(310)-oriented cubic Ac3S4 surface (I-43d, No. 220) by r2SCAN => surface energy 0.7 J/m2
LiBa24Sb6I29 (C2/m), (100) surface by r2SCAN => surface energy 0.1 J/m2
(0001)-oriented rhombohedral Ru15SbTi16 surface (R3m, No. 160) by r2SCAN => surface energy 2.6 J/m2
(310)-oriented cubic Ru2VY surface (Fm-3m, No. 225) by r2SCAN => surface energy 1.7 J/m2
(10-12)-oriented hexagonal HgLaPt4 surface (P6_3mc, No. 186) by r2SCAN => surface energy 1.3 J/m2
(100)-oriented orthorhombic lanthanum gallate surface by r2SCAN => surface energy 1.4 J/m2
(001)-oriented orthorhombic HfN6Zr4 surface (Cmcm, No. 63) by r2SCAN => surface energy 1.4 J/m2
YNiZn11 (C2/m), (021) surface, no spin by r2SCAN => surface energy 1.2 J/m2
TlInCl2 (P4mm), (211) surface by r2SCAN+rVV10 (remark: perhaps lowered by a distortion) => surface energy 0.3 J/m2
AuAlTe2 (I-42d), (102) surface by r2SCAN => surface energy 0.2 J/m2
Mg6AgGa3 (P21/m), (10-2) surface by r2SCAN => surface energy 0.7 J/m2
Sr8Sn7AsO24 (P1), (212) surface by r2SCAN => surface energy 1.3 J/m2
(111)-oriented monoclinic Ag2GeHgS3Te surface (Cm, No. 8) by r2SCAN+rVV10 => surface energy 0.4 J/m2
(001)-oriented tetragonal SeSnZr surface (P4/nmm, No. 129) by r2SCAN => surface energy 0.6 J/m2
(10-11)-oriented hexagonal Cr2O9Te3 surface (P6_3/m, No. 176) by r2SCAN => surface energy 0.5 J/m2
(010)-oriented monoclinic Al20As19Ga3S20Zn18 surface (Cm, No. 8) by r2SCAN (remark: may be polar) => surface energy 0.7 J/m2